Simulation summary

compound  symmetry  system  method  remark  result
trigonal Hf2CsPTe2  P-3m1  -  r2SCAN+rVV10  -  enthalpy of formation -1.21 eV/atom
monoclinic Hf3Lu8Se18  C2  -  r2SCAN+D4  -  enthalpy of formation -1.89 eV/atom
tetragonal ordered CdSn0.5Ge0.5N2  I-42m  -  r2SCAN  -  calculated E_g 0.00 eV
L10 HgPt  -  (201)-oriented surface  r2SCAN  -  vacuum work function 4.39 eV
trigonal AlGa2Ni2  P-3m1  -  r2SCAN  -  V/N 13.5 Å3/atom
orthorhombic MoNb2Na2O6  C2221  -  r2SCAN  -  ρ_calc 5.51 g cm⁻³; energy above the convex hull of competing phases 40 meV atom⁻¹; cohesive energy E_c 5.87 eV/atom
rhombohedral YCeN2  R-3m  -  r2SCAN  the magnetic order is undecided  net magnetic moment μ 0.00 μB per atom
Tl2Ag2HfTe4  P42/mcm  -  r2SCAN+rVV10  -  shear modulus G 6 GPa; Young's modulus 16 GPa
rhombohedral WSc7N9  R3  -  LDA  -  shear modulus G 154 GPa; Young's modulus 372 GPa
tetragonal V2ThAc2N6  I4/mmm  -  r2SCAN  -  ρ_calc 9.24 g cm⁻³; cohesive energy E_c 6.18 eV/atom; density of states at the Fermi level 0.386 per eV per atom
monoclinic Sc3Y2O7  C2/m  (20-3)-oriented surface  r2SCAN  -  vacuum work function 3.24 eV
triclinic TcSn2La12SrO24  P1  -  r2SCAN  the magnetic order is undecided  site magnetic moment (max.) 1.61 μ_B; magnetization 0.05 T; min(E_non-FM) − E_FM 0.0 meV per magnetic atom